First-principles data

PBE+D3(BJ) gives a neutral vacancy on the Na sublattice (VNa) in Cl3 K2 Na1 in No. 164 (biaxial ε_∥ = -1.2% in (0001) ({111} in cubic indices), 24 atoms/cell, μ_i from the pure elements) (remark: doubtful: it includes the strain energy of another functional's geometry) a formation enthalpy of 5.1 eV.
SevenNet-l3i5 (machine-learned potential) gives a neutral vacancy on the Si sublattice (VSi) in stishovite (silica) in No. 136 (supercell of 24 atoms, under silicon-rich conditions) a formation enthalpy of 14.2 eV.